Computed values

| formula | symmetry | case | method | result |
|---|---|---|---|---|
| CaSb2O4 | C2/m | nanosheet, 2-layer | HSE06+D3(BJ) | electron affinity 1.85 eV |
| ordered In0.5Ga1.5NSb | R3m | - | GGA-PBEsol | electronic DOS in a window of about ±0.4 eV centered on the Fermi energy 0.252 states/eV per atom |
| LiLuS2 | R-3m | - | HISS | arithmetic mean of the Voigt and Reuss shear moduli 34.77 GPa; Young's modulus (Voigt–Reuss–Hill average) 86.24 GPa; elastic modulus C11 133.1 GPa; elastic modulus C12 33.62 GPa; elastic modulus C13 22.70 GPa; elastic modulus C33 86.80 GPa |
| Ga3NP2 | Imm2 | (010) surface, 16.4 Å film | PET-OMAD-S (machine-learned potential) | surface energy per unit area 0.87 J/m2 |